When ScInCu2O4 in P312 is calculated with PBE+U, the hole mass (harmonic mean over directions) is 2.450 m_e.
We ran DFT-PBE on YSrNa3Se4 in P-43m (in the unit cell of Na3CaYSe4) and found that its electron effective mass is 0.36 m_e.
When AlGaPAs in Pmm2 (-0.5% (001) biaxial strain) is calculated with DFT (LDA), the energy relative to the unstrained cell is 0.418 meV/atom and the mean in-plane stress, positive in tension is -0.639 GPa.
We ran PET-OMAD-S (machine-learned potential) on PbNbS2 in P63/mmc and found that its volume is 21.3 Å³/atom.